DFT results

orthorhombic Al1 Sr1 (Cmcm) / r2SCAN / color coordinate L* 73 / CIELAB a* (+ red, − green) 2 / CIELAB b* (+ yellow, − blue) 4 / chroma (C*ab) 4
orthorhombic Pt2 Sc1 Sn1 (Pmmn) / r2SCAN / color coordinate L* 76 / CIELAB a* (+ red, − green) 2 / CIELAB b* (+ yellow, − blue) 5 / chroma (C*ab) 5
orthorhombic Ga1 In1 O1 Sc4 (Cmcm) / r2SCAN / color coordinate L* 74 / CIELAB a* (+ red, − green) 4 / CIELAB b* (+ yellow, − blue) 4 / chroma (C*ab) 5
hexagonal Hf5 La1 (P-62m) / r2SCAN / color coordinate L* 81 / CIELAB a* (+ red, − green) 0.00 / CIELAB b* (+ yellow, − blue) 0.00 / chroma (C*ab) 0.00